First-principles data

compound, space group, system, method, out-of-plane strain normal to (0001) [%]
Hf2Zr2WC5, R-3m, +1% biaxial strain in the (0001) plane, PBEsol, -0.652
trigonal S1 Se3 W2, P3m1, -3.6% biaxial strain in the (0001) plane, rev-vdW-DF2, 1.663
trigonal Al1 In1 N2, P3m1, +1% biaxial strain in the (0001) plane, PBE, -0.549
rhombohedral Fe2S3O12, -, -1% biaxial strain in the (0001) plane, PBEsol, 0.856
hexagonal B1 N1, P-6m2, +2% biaxial strain in the (0001) plane, r2SCAN+rVV10, 0.112
Ga2AlNAs2, P3m1, +0.75% biaxial strain in the (0001) plane, PBE, -0.377
trigonal Mo1 Re1 S8 Sn2, P3m1, -3% biaxial strain in the (0001) plane, PBE+D3(BJ), 0.954
InSc2AlO6, R3, +0.5% biaxial strain in the (0001) plane, LDA, -0.456
rhombohedral N2 Si1 Zn1, R3m, +1.5% biaxial strain in the (0001) plane, PBE, -0.698
hexagonal Al2 S1 Se1, P-6m2, +0.8% biaxial strain in the (0001) plane, PBE+D3(BJ), -0.427
hexagonal Ag3 In1 Ni2, P-6m2, +2% biaxial strain in the (0001) plane, r²SCAN, -1.808
Ta2WMo2C5, P3m1, +2% biaxial strain in the (0001) plane, PBEsol, -0.745
α-Ge3N4, -, -2.4% biaxial strain in the (0001) plane, PBEsol, 1.677
Rh2O3, R-3c, +1.6% biaxial strain in the (0001) plane, PBE, -1.925
rhombohedral Ba1 Ca1 F4, R-3m, +1% biaxial strain in the (0001) plane, PBE, -0.878
trigonal Nb2 S8 Sn1 Zr1, P3m1, -1.6% biaxial strain in the (0001) plane, PBE+D3(BJ), 0.702
trigonal As5 In6 N1, P31m, +1.2% biaxial strain in the (0001) plane, r²SCAN, -0.632
trigonal As2 Ga1 In1, P3m1, -0.5% biaxial strain in the (0001) plane, PBE, 0.220
trigonal Cd1 S1 Se1 Zn1, P3m1, -0.75% biaxial strain in the (0001) plane, LDA, 0.540
Zn2SSe, P63mc, +1% biaxial strain in the (0001) plane, PBE, -0.583
rhombohedral Al4 C5 Hf1 Zr1, R3m, -1% biaxial strain in the (0001) plane, PBEsol, 0.449
trigonal Mo2 Re1 S8 W1, P3m1, -1% biaxial strain in the (0001) plane, PBE+D3(BJ), 0.559
Hf7CN6, R-3m, +2% biaxial strain in the (0001) plane, r²SCAN, -1.508
hexagonal S2 Sn1 Ta1, P6_3/mmc, +1% biaxial strain in the (0001) plane, r²SCAN, -0.334